{"formula": "Rh_1 on bare monoclinic HfO2(-111)", "xc": "r2SCAN+rVV10", "remark": "this method missed its lab check on metal adatoms; one such structure, met by chance", "adsorption energy from the free atom, once it has entered or rearranged the surface [eV]": -2.942}
{"formula": "Ti adatom at a close-packed Ag(100) step", "xc": "r2SCAN+rVV10", "remark": "this method missed its lab check on metal adatoms; one such structure, met by chance", "adsorption energy from the free atom, once it has entered or rearranged the surface [eV]": -3.509}
{"formula": "Co monomer at an A step (square microfacet) on Zn(0001)", "xc": "r2SCAN+rVV10", "remark": "this method missed its lab check on metal adatoms; one such structure, met by chance", "adsorption energy from the free atom, once it has entered or rearranged the surface [eV]": -4.039}
{"formula": "isolated Bi adatom on F-covered Si(111) (F bound 1:1 to the top-layer Si atoms)", "xc": "r2SCAN+rVV10", "remark": "this method missed its lab check on metal adatoms; an idealized termination; one such structure, met by chance", "adsorption energy from the free atom, once it has entered or rearranged the surface [eV]": -0.558}
{"formula": "Ta monomer at an A step (square microfacet) on Al(111)", "xc": "r2SCAN+rVV10", "remark": "this method missed its lab check on metal adatoms; one such structure, met by chance", "adsorption energy from the free atom, once it has entered or rearranged the surface [eV]": -8.700}
{"formula": "isolated C adatom on the bare GaAs(110) surface", "xc": "r2SCAN+rVV10", "remark": "not checked against measurements; one such structure, met by chance", "adsorption energy from the free atom, once it has entered or rearranged the surface [eV]": -4.590}
{"formula": "single Co adatom on the Ta_0.75Sb_0.25 top layer of Ta(110)", "xc": "r2SCAN+rVV10", "remark": "this method missed its lab check on metal adatoms; functionals disagree on its spin; the added element's arrangement is assumed; one such structure, met by chance", "adsorption energy from the free atom, once it has entered or rearranged the surface [eV]": -5.435}